We ran DFT-PBE on ordered Ba0.5Sr0.5RuO3 (Amm2) and found that its V/N is 13.0 Å^3/atom.